Formula  Symmetry  System  Functional  Remark  Result
hafnon (HfSiO4)  -  P_Si-Vac_Hf, charge 0, spin 1/2, about C1 symmetry, nucleus: O with 1 Si at 1.61 Å and 2 Hf at 2.12 to 2.28 Å, 2.75 Å from the atom with the most spin  PBEsol on HSE06 geometries  this charge is never the stable one  Fermi contact hyperfine coupling a_iso of ¹⁷O -0.23 MHz; anisotropic part b of the ¹⁷O hyperfine interaction (A∥ = a_iso + 2b) -6.01 MHz; ¹⁷O quadrupole coupling constant -2.27 MHz; net unpaired spin inside the atomic Voronoi polyhedron 0.035 electrons
beta-Ga2O3  C2/m  Be_Ga-S_O, charge 0, spin 1/2, on the Ga site with 4 O at a mean 1.84 Å and the O site with 3 Ga at a mean 1.91 Å, about Cs symmetry, nucleus: O with 3 Ga at 1.84 to 1.95 Å, 2.89 Å from the atom with the most spin, mean of 2 alike  DD-PBE0 on HSE06 geometries  this charge is never the stable one  Fermi contact hyperfine coupling a_iso of ¹⁷O -14.3 MHz; anisotropic part b of the ¹⁷O hyperfine interaction (A∥ = a_iso + 2b) -6.74 MHz; ¹⁷O quadrupole coupling constant 5.29 MHz; net unpaired spin inside the atomic Voronoi polyhedron 0.040 electrons
monoclinic ZrO2  P2_1/c  Sc_Zr-H_i, charge -1, spin 1/2, about C1 symmetry, nucleus: O with 4 Zr at 2.14 to 2.29 Å, 2.21 Å from the atom with the most spin  hybrid DFT (HSE06)  this charge is never the stable one  Fermi contact hyperfine coupling a_iso of ¹⁷O 0.97 MHz; anisotropic part b of the ¹⁷O hyperfine interaction (A∥ = a_iso + 2b) -6.23 MHz; ¹⁷O quadrupole coupling constant -0.42 MHz; asymmetry parameter η 0.82; net unpaired spin inside the atomic Voronoi polyhedron 0.066 electrons; PAW-sphere p spin population of the atom 0.015 electrons
monoclinic HfO2  -  Si_Hf-Ti_Hf, charge -1, spin 1/2, about C1 symmetry, nucleus: O with 1 Ti at 2.07 Å and 3 Hf at 2.17 to 2.26 Å, 2.07 Å from the atom with the most spin  r2SCAN on HSE06 geometries  in a test radical the isotropic part was over 25% off the all-electron value  Fermi contact hyperfine coupling a_iso of ¹⁷O 1.56 MHz; anisotropic part b of the ¹⁷O hyperfine interaction (A∥ = a_iso + 2b) -1.43 MHz
ordered Hf0.5Zr0.5O2  Pc  La_Zr-W_Hf, polar orthorhombic phase, Hf and Zr in alternate (001) planes, charge -3, spin 1, about C1 symmetry, nucleus: O with 1 Hf at 2.06 Å, 1 W at 2.11 Å, 1 Zr at 2.12 Å and 1 La at 2.65 Å, 2.11 Å from the atom with the most spin  hybrid DFT (HSE06)  -  Fermi contact hyperfine coupling a_iso of ¹⁷O 1.74 MHz; anisotropic part b of the ¹⁷O hyperfine interaction (A∥ = a_iso + 2b) 2.82 MHz; ¹⁷O quadrupole coupling constant -2.45 MHz; asymmetry parameter η 0.80; net unpaired spin inside the atomic Voronoi polyhedron 0.079 electrons; PAW-sphere p spin population of the atom 0.018 electrons
alpha-Al2O3  R-3c  Ca on Al's site next to interstitial H, charge -1, spin 1/2, about C1 symmetry, nucleus: O with 4 Al at 1.86 to 2.01 Å and 1 H at 2.01 Å, 2.01 Å from the atom with the most spin  DD-PBE0 on HSE06 geometries  this charge is never the stable one  Fermi contact hyperfine coupling a_iso of ¹⁷O -43.9 MHz; anisotropic part b of the ¹⁷O hyperfine interaction (A∥ = a_iso + 2b) -9.94 MHz; ¹⁷O quadrupole coupling constant 2.14 MHz; net unpaired spin inside the atomic Voronoi polyhedron 0.054 electrons
α-quartz SiO2  -  Mg_Si-Li_i, charge 0, spin 1/2, about C1 symmetry, nucleus: O with 1 Si at 1.67 Å and 1 Mg at 1.99 Å, with the most spin  PBEsol on HSE06 geometries  -  Fermi contact hyperfine coupling a_iso of ¹⁷O -17.3 MHz; anisotropic part b of the ¹⁷O hyperfine interaction (A∥ = a_iso + 2b) -86.5 MHz; ¹⁷O quadrupole coupling constant -8.89 MHz; net unpaired spin inside the atomic Voronoi polyhedron 0.593 electrons
rutile GeO2  -  point defect Au_Ge, charge 0, spin 1/2, about C2h symmetry, nucleus: O with 2 Ge at 1.87 to 1.92 Å and 1 Au at 1.96 Å, 1.96 Å from the atom with the most spin, mean of 2 alike  PBEsol on HSE06 geometries  -  Fermi contact hyperfine coupling a_iso of ¹⁷O -8.11 MHz; anisotropic part b of the ¹⁷O hyperfine interaction (A∥ = a_iso + 2b) -2.03 MHz; ¹⁷O quadrupole coupling constant 10.2 MHz; net unpaired spin inside the atomic Voronoi polyhedron 0.008 electrons
cubic Y2O3  Ia-3  Hf on Y's site, charge 0, spin 1/2, on the Y site with 6 O at a mean 2.28 Å, about C1 symmetry, nucleus: O with 4 Y at 2.22 to 2.29 Å, 2.24 Å from the atom with the most spin  hybrid DFT (HSE06)  -  Fermi contact hyperfine coupling a_iso of ¹⁷O -15.3 MHz; anisotropic part b of the ¹⁷O hyperfine interaction (A∥ = a_iso + 2b) -3.57 MHz; ¹⁷O quadrupole coupling constant -0.85 MHz; asymmetry parameter η 0.85; net unpaired spin inside the atomic Voronoi polyhedron 0.066 electrons; atomic s spin population ρs (PAW sphere) 0.002 electrons
O4 Si1 Zr1  I4_1/amd  Y_Zr-Vac_O, charge 0, spin 1/2, about Cs symmetry, nucleus: O with 1 Si at 1.63 Å and 2 Zr at 2.13 to 2.32 Å, 3.31 Å from the atom with the most spin, mean of 2 alike  PBEsol on HSE06 geometries  this charge is never the stable one  Fermi contact hyperfine coupling a_iso of ¹⁷O -2.78 MHz; anisotropic part b of the ¹⁷O hyperfine interaction (A∥ = a_iso + 2b) -1.66 MHz; net unpaired spin inside the atomic Voronoi polyhedron 0.020 electrons
rock-salt MgO  -  Ti_Mg-H_i, charge 0, spin 1/2, about Cs symmetry, nucleus: O with 5 Mg at 2.00 to 2.25 Å, 1 H at 2.01 Å and 1 Ti at 2.18 Å, 2.18 Å from the atom with the most spin  hybrid DFT (HSE06)  -  Fermi contact hyperfine coupling a_iso of ¹⁷O 4.66 MHz; anisotropic part b of the ¹⁷O hyperfine interaction (A∥ = a_iso + 2b) -4.77 MHz; net unpaired spin inside the atomic Voronoi polyhedron 0.023 electrons; atomic s spin population ρs (PAW sphere) -0.001 electrons; PAW-sphere p spin population of the atom 0.007 electrons
hexagonal La2O3  P-3m1  interstitial O next to interstitial O, charge -1, spin 1/2, about C1 symmetry, nucleus: O with 4 La at 2.34 to 2.42 Å and 1 O at 2.49 Å, 2.49 Å from the atom with the most spin  hybrid DFT (HSE06)  this charge is never the stable one  Fermi contact hyperfine coupling a_iso of ¹⁷O -19.4 MHz; anisotropic part b of the ¹⁷O hyperfine interaction (A∥ = a_iso + 2b) -16.3 MHz; ¹⁷O quadrupole coupling constant -0.61 MHz; asymmetry parameter η 0.32; net unpaired spin inside the atomic Voronoi polyhedron 0.092 electrons; atomic s spin population ρs (PAW sphere) 0.003 electrons
InGaZnO4  P2/m  W on In's site next to Zn on Ga's site, Ga and Zn ordered in rows, charge +1, spin 1/2, on the In site with 6 O at a mean 2.19 Å, about C1 symmetry, nucleus: O with 1 W at 1.99 Å, 1 Zn at 2.07 Å and 2 In at 2.23 Å, 1.99 Å from the atom with the most spin  PBEsol on HSE06 geometries  -  Fermi contact hyperfine coupling a_iso of ¹⁷O -6.29 MHz; anisotropic part b of the ¹⁷O hyperfine interaction (A∥ = a_iso + 2b) -4.75 MHz; ¹⁷O quadrupole coupling constant 0.78 MHz; net unpaired spin inside the atomic Voronoi polyhedron 0.044 electrons